| Compound | Case | Functional | Remark | Result |
|---|---|---|---|---|
| the reaction cyclo[CH2CH2CH2CH2CH2CH2]* → cyclo[CH2CH2CH2CH2CH2CH]* + H* on Al-terminated Al3Ti(110) | - | rev-vdW-DF2 | not checked against measurements | reaction energy relative to isolated adsorbed species, without coadsorbate interactions 0.55 eV |
| the reaction Al(hfac)Cl* → Al(hfac)* + Cl* on Al-terminated θ-CuAl2(001) | hfac: hexafluoroacetylacetonate | RPBE//rev-vdW-DF2 | this method puts whole depositions too far uphill | reaction energy relative to isolated adsorbed species, without coadsorbate interactions 0.81 eV |
| reaction Cu(P(CH3)3)(acac)* + O* → Cu(CH3C(O)CHC(CH2)O)(P(CH3)3)* + OH* on Cu(111) | acac: acetylacetonate | rev-vdW-DF2 | this method puts whole depositions too far uphill | reaction energy relative to isolated adsorbed species, without coadsorbate interactions -0.23 eV |
| Si(100)-(2×1), with one F on each dimer atom | etch step (*Si)GeF3 + F(g) → *Si• + GeF4(g) (F• breaking the last Ge-Si back bond, from the Ge side; once the site has reacted with 2 F2; Ge in place of the reacting Si atom), 1.18 nm² cell | HSE06-D3(BJ)//r2SCAN+rVV10 with a CCSD(T) cluster correction | not checked against measurements; its electronic state is in doubt | energy of reaction from the isolated reactants to the adsorbed products, without desorption -3.33 eV; E_des(product) 0.44 eV |
| the reaction CH3CHCHC* → CH3CCHC* + H* on Si-terminated HfSi(210) (axes b < c < a) | - | rev-vdW-DF2 | not checked against measurements | reaction energy relative to isolated adsorbed species, without coadsorbate interactions 0.05 eV |
| CHNH* → HCN* + H* on the Mo/N-terminated β-Mo₂N(001) surface | - | rev-vdW-DF2 | not checked against measurements | reaction energy relative to isolated adsorbed species, without coadsorbate interactions 0.02 eV |
| WF_ads + H_ads -> W_ads + HF_ads on t-WSi₂(112) (Si-terminated) | - | RPBE//rev-vdW-DF2 | this method puts whole depositions too far uphill | reaction energy relative to isolated adsorbed species, without coadsorbate interactions 2.58 eV |
| H-transfer step from adsorbed CH₂NHC to the Ru(10-11) surface, CH₂NHC* → CHNHC* + H* | - | rev-vdW-DF2 | not checked against measurements | reaction energy relative to isolated adsorbed species, without coadsorbate interactions -0.29 eV |
| otherwise clean 2×1 Si₀.₂₅Ge₀.₇₅(001) | reaction H* + H* → H2(g) (recombinative desorption) at the two atoms of one dimer (Si-H and Si-H), 2.51 nm² supercell | HSE06-D3(BJ)//r2SCAN+rVV10 | not checked against measurements; one random arrangement of the alloy | reaction energy ΔEr to the isolated products 1.97 eV; reaction energy with products still adsorbed 1.89 eV; energy required to desorb the gaseous product 0.08 eV |
| H-transfer step from adsorbed C₂H₅ to the Ir(111) surface, C₂H₅* → C₂H₄* + H* | - | RPBE//rev-vdW-DF2 | not checked against measurements | reaction energy relative to isolated adsorbed species, without coadsorbate interactions -0.13 eV |
| the reaction AlClF* → AlF* + Cl* on Al-terminated γ-TiAl(110) | - | rev-vdW-DF2 | this method puts whole depositions too far uphill | reaction energy relative to isolated adsorbed species, without coadsorbate interactions 0.39 eV |
| reaction SiCl* → Cl* + Si* on Sc/Si-terminated ScSi(010) (axes c < a < b) | - | optB88-vdW//rev-vdW-DF2 | not checked against measurements; a bond is so stretched that an adsorbate may be little more than its pieces; the program warned about an electronic state | reaction energy relative to isolated adsorbed species, without coadsorbate interactions -1.19 eV |
| amorphous TiO₂ with 4.1×10¹⁴ OH/cm² | reaction MoCl5 → MoCl4* + Cl* (with one of the surface's O pulled off it and onto the Mo), surface cell area 1.46 nm² | r2SCAN+rVV10 | not checked against measurements; one patch of a glass that a learned potential made; other bonds change too | ΔEr for forming the adsorbed products from the non-interacting reactants -2.03 eV |
| amorphous SiO2 with 4.1 OH per nm² | reaction O-H* + AlMe2(OiPr) → O-AlMe2* + iPrOH (AlMe2(OiPr) = isopropoxodimethylaluminium) at a full inhibitor layer of (dimethylamino)trimethylsilane (bound by SiMe3(NMe2) + H* → SiC3H9* + C2H7N; 2.8 per nm²), less one molecule per cell,, 1.45 nm² cell | HSE06-D3(BJ)//r2SCAN+rVV10 | not checked against measurements; one patch of a glass that a learned potential made; the slab has a lower form | ΔEr for forming the adsorbed products from the non-interacting reactants -1.47 eV; E(separated products) − E(separated reactants) -0.86 eV |
| H-transfer step from adsorbed CH₃CH(CH₃)OH to the W(110) surface, CH₃CH(CH₃)OH* → CH₃C(CH₃)OH* + H* | - | optB88-vdW//rev-vdW-DF2 | not checked against measurements | reaction energy relative to isolated adsorbed species, without coadsorbate interactions -0.24 eV |
| clean (100) surface of TiN | reaction [C6H6N]* + Ru(C6H6)(chd) → [C6H6N]Ru(C6H6)* + chd (Ru(C6H6)(chd) = (benzene)(1,3-cyclohexadiene)ruthenium) at a full inhibitor layer of aniline (bound by aniline → C6H6N* + ½ H2; 4.5 per nm²), less one molecule per cell,, surface cell area 1.78 nm² | optB88-vdW//r2SCAN+rVV10 | not checked against measurements; a spectator ligand has slipped on or left its metal; the separated products may be too high | E(separated products) − E(separated reactants) 1.06 eV |
| a-InGaZnO₄ surface, OH coverage 6.9 nm⁻² | reaction O-H* + Ti(NMe2)4 → O-Ti(NMe2)3* + HNMe2 (first ligand exchange), 1.16 nm² supercell | r2SCAN+rVV10 | not checked against measurements; one patch of a glass that a learned potential made; other bonds change too | E(separated products) − E(separated reactants) -2.29 eV; energy of reaction from isolated reactants to adsorbed products, before any product desorbs -2.90 eV; energy required to desorb the gaseous product 0.61 eV |
| amorphous Si3N4 with 4.3 NH2 and 4.3 NH per nm² | reaction [C6H5S]* + Ru(tmm)(CO)3 → [C6H5S]Ru(tmm)(CO)2* + CO (Ru(tmm)(CO)3 = tricarbonyl(trimethylenemethane)ruthenium) at a full inhibitor layer of benzenethiol (bound by PhSH + NH2* → C6H5S* + NH3; 3.4 per nm²), less one molecule per cell,, 1.16 nm² cell | rev-vdW-DF2//r2SCAN+rVV10 | not checked against measurements; its edge-sharing tetrahedra may be unusually reactive; one patch of a glass that a learned potential made; the slab has a lower form | ΔEr for forming the adsorbed products from the non-interacting reactants 1.68 eV; E(separated products) − E(separated reactants) 1.68 eV |
| reaction Ta((CH3)3CN)(NH3)* → Ta((CH3)3CN)(NH2)* + H* on N-terminated ε-TaN(10-11) | - | rev-vdW-DF2 | this method puts whole depositions too far uphill | reaction energy relative to isolated adsorbed species, without coadsorbate interactions -1.67 eV |
| the reaction SiH3N(CH3)2* → N(CH3)2* + SiH3* on Mo(321) | - | RPBE//rev-vdW-DF2 | not checked against measurements | reaction energy relative to isolated adsorbed species, without coadsorbate interactions -1.23 eV |
| dissociation of adsorbed CH₃CH₂CH₂CH₃ into CH₃CH₂CH₂CH₂* and H* on Si-terminated NbSi₂(10-12) | - | optB88-vdW//rev-vdW-DF2 | not checked against measurements | reaction energy relative to isolated adsorbed species, without coadsorbate interactions -0.24 eV |
| SiBr₃N(CH₃)₂* dissociation to N(CH₃)₂* and SiBr₃* on the silicon-terminated hexagonal MoSi₂(10-11) surface | - | RPBE//rev-vdW-DF2 | not checked against measurements; the surface itself rearranges | reaction energy relative to isolated adsorbed species, without coadsorbate interactions -0.09 eV |
| model ruthenium native oxide, disordered RuO₂ on Ru(0001), OH density 3.8 per nm² | reaction RuO4 → RuO3* + O*, surface cell area 1.57 nm² | RPBE//r2SCAN+rVV10 | not checked against measurements; its electronic state is in doubt; one patch of a glass that a learned potential made | ΔEr for forming the adsorbed products from the non-interacting reactants 0.40 eV |
| amorphous HfO2 with 6.7 OH per nm² | reaction Hf(NMe2)4 → HfC8H24N4(H)* (in which the surface's O-H bond parts, with what it took from the surface in brackets; Hf(NMe2)4 = tetrakis(dimethylamido)hafnium) at a full inhibitor layer of hexanethiol (bound by HexSH + OH* → C6H13S* + H2O; 4.2 per nm²), less one molecule per cell,, 1.19 nm² cell | ωB97M-V//r2SCAN+rVV10 | not checked against measurements; one patch of a glass that a learned potential made; the reference layer relaxed to a lower form | ΔEr for forming the adsorbed products from the non-interacting reactants -1.32 eV |
| bond-breaking step that turns adsorbed CH₃NH₂ into adsorbed CH₃NH plus hydrogen adatom on Ni/Si-terminated NiSi(111) | - | r2SCAN+rVV10//rev-vdW-DF2 | not checked against measurements | reaction energy relative to isolated adsorbed species, without coadsorbate interactions -0.43 eV |
| reaction Hf(NH3)CpCl2* → Hf(NH3)CpCl* + Cl* on Hf/N-terminated HfN(100) | - | r2SCAN+rVV10//rev-vdW-DF2 | this method puts whole depositions too far uphill; the program warned about an electronic state | reaction energy relative to isolated adsorbed species, without coadsorbate interactions -0.07 eV |
| Re(0001) with 1.0 O per nm² on its terrace | etch step *ReO2 + *O → ReO3(g) (the Re is an adatom, and takes O from the terrace), 1.05 nm² cell | r2SCAN+rVV10 | not checked against measurements; the open-shell product is less sure | E_rxn to the isolated products 5.66 eV; E_des(product) 4.85 eV; ΔE_des of the volatile product from its most stable adsorbed configuration located 4.90 eV |
| C₂H₆* → C₂H₅* + H* on C49 TiSi₂(021) (Si-terminated, a < c < b setting) | - | RPBE//rev-vdW-DF2 | not checked against measurements | reaction energy relative to isolated adsorbed species, without coadsorbate interactions -0.08 eV |
| reaction Al(C₂H₅)* + H* → Al* + C₂H₆* on Al/Ni-terminated NiAl(110) | - | RPBE//rev-vdW-DF2 | this method puts whole depositions too far uphill | reaction energy relative to isolated adsorbed species, without coadsorbate interactions 0.54 eV |
| the reaction CH2N* → CH2* + N* on Si-terminated CoSi2(111) | - | optB88-vdW//rev-vdW-DF2 | not checked against measurements; the surface itself rearranges | reaction energy relative to isolated adsorbed species, without coadsorbate interactions 0.73 eV |
| hydroxylated monoclinic ZrO₂(-111) with 4.5 bridging OH nm⁻² | reaction [C4H9S]* + Hf(NMe2)4 → NMe2* + [C4H9S]Hf(NMe2)3 (Hf(NMe2)4 = tetrakis(dimethylamido)hafnium) at a full inhibitor layer of butanethiol (bound by BuSH + OH* → C4H9S* + H2O; 3.0 per nm²), less one molecule per cell,, surface cell area 1.33 nm² | ωB97M-V//r2SCAN+rVV10 | not checked against measurements | E(separated products) − E(separated reactants) 0.82 eV |
| dissociation of adsorbed SiF₃I into SiF₃* and I* on Si-terminated TaSi₂(10-12) | - | RPBE//rev-vdW-DF2 | not checked against measurements; the surface itself rearranges | reaction energy relative to isolated adsorbed species, without coadsorbate interactions -0.78 eV |